r2SCAN-D4//ωB97X-D3(BJ) predicts that the gas-phase ion-pair formation e⁻ + Mg(OH)(dmap) → Mg(dmap)⁺ + OH⁻ + e⁻ (dmap: 1-dimethylamino-2-propoxo) (remark: not checked against measurements) has a thermochemical reaction threshold ΔE(0 K) of 9.05 eV.
CCSD(T)//ωB97X-D3(BJ) gives the gas-phase dissociative electron attachment e⁻ + LaCl2(OSiMe3) → LaCl(OSiMe3) + Cl⁻ (remark: not checked against measurements) a thermochemical reaction threshold ΔE(0 K) of 1.72 eV.
PBE0-D3(BJ)//ωB97X-D3(BJ) predicts that the gas-phase ion-pair formation e⁻ + Zr(SiMe3)(OMe)3 → Zr(OMe)3⁺ + SiMe3⁻ + e⁻ (remark: not checked against measurements) has a thermochemical reaction threshold ΔE(0 K) of 7.61 eV.
B2GP-PLYP-D3(BJ)//ωB97X-D3(BJ) gives the gas-phase dissociative ionization e⁻ + Zr(SMe)4 → Zr(SMe)3 + SMe⁺ (rearranged) + 2 e⁻ (remark: not checked against measurements) a thermochemical reaction threshold ΔE(0 K) of 11.72 eV.